Simulation summary

According to r2SCAN+rVV10, Na2Cd3Cl8 (C2/m) has an electron DOS mass mde of 0.42 mₑ, a conduction band effective density of states Nc at 300 K of 6.9e+18 per cm³, a gap to the next-higher conduction band of 1.22 eV, a mh* of 3.5 mₑ, an effective hole mass for density of states calculations of 7.1 mₑ and a 300 K effective density of valence-band states NV of 4.7e+20 per cm³.
According to DFT (r2SCAN), orthorhombic V2MnSi (Ama2, no. 40) has a magnetic moment of 0.14 μ_B/atom.